DFT results

As substituting for Ge (next to 3 Ge and 1 Sn) in Sn3Ge2 [Cm] (1 in 12) was studied in HSE06, where its density of electronic states g(E) within roughly 0.4 eV on either side of the Fermi level equals 0.093 states/eV per atom.

The (100) surface of Ga5N2P2As [Imm2] (7.3 Å film) was studied in r2SCAN+SOC (remark: doubtful: it includes the strain energy of another functional's geometry), where its specific surface energy equals 0.85 J m-2.

Substitutional Ga on the Ge site in GeSi4C4Sn [I-4] (sublattice concentration 1/4) was studied in r2SCAN, where its theoretical largest energy gap near the Fermi level equals 0.903 eV and its theoretical E_LUMO − E_HOMO equals 0.000 eV.

Within optB88-vdW, a neutral vacant Cu site (next to 6 Cu and 6 Pt) in Pt2Cu3 [P42/m] (40-atom supercell) is found to have a density of electronic states g(E) within roughly 0.4 eV on either side of the Fermi level of 0.649 states/eV per atom.

Mg4Mo3WN8 [Imm2] was studied in GW (G₀W₀@r2SCAN), where its theoretical electronic band gap equals 1.24 eV.

Within r2SCAN, a neutral Ga-on-P antisite (site 1 of 6) in InGa3Al2P6 [Pmm2] (24-atom cell) is found to have an average outward movement of the atoms coordinating the defect site of 0.085 Å and a maximum host-atom displacement Δr_max of 0.159 Å.

The (010) surface of Zr2CrN3 [Immm] (9.0 Å film) was studied in PBEsol, where its density of electronic states g(E) within roughly 0.2 eV on either side of the Fermi level equals 0.265 states/eV per atom and its largest local spin magnetic moment μ_spin equals 2.569 μ_B.

MgCu2SiSe3Te [Cm] was studied in LDA, where its me* equals 0.09 m₀.

The (110) face of Ir2AuZn3 [P4/mmm] (4.4 Å thick) was studied in r2SCAN+SOC, where its density of electronic states g(E) within roughly 0.2 eV on either side of the Fermi level equals 0.872 states/eV per atom.

A neutral vacant Ag site in Sc4AgCu2Zn [R-3m] (32-atom supercell) was studied in HSE06, where its density of electronic states g(E) within roughly 0.4 eV on either side of the Fermi level equals 0.575 states/eV per atom.

Substitutional Al on the Ga site in BaPd3Ga2 [P6/mmm] (sublattice concentration 1/12) was studied in OFR2, where its density of electronic states g(E) within roughly 0.4 eV on either side of the Fermi level equals 0.334 states/eV per atom.

Within PBEsol, the (110) surface of Hf2MnRh [P4/mmm] (8.9 Å film) is found to have a magnetic moment per atom of 0.27 Bohr magnetons per atom.